## CdGa2O4 spinel, +0.5% biaxial strain in the (001) plane
DFT-PBEsol results
mean atomic volume: 11.5 A^3/atom

## trigonal ordered Ge0.25Si0.75O2 (P3, #143)
MACE-MPA-0 (machine-learned potential) results
mean atomic volume: 16.8 A^3/atom

## monoclinic Cu2ZnSnSSe3 (Cm, #8), +1% biaxial strain in the (001) plane
DFT-PBEsol results
mean atomic volume: 22.0 A^3/atom

## orthorhombic CaMgAsI (Pmm2, #25), +3% biaxial strain in the (001) plane
DFT-PBEsol results
mean atomic volume: 36.2 A^3/atom